cubic RbNiF$_3$; r2SCAN+U; average frequency weighted by the Rb partial VDOS: 109 cm-1; average frequency weighted by the Ni partial VDOS: 225 cm-1; average frequency weighted by the F partial VDOS: 269 cm-1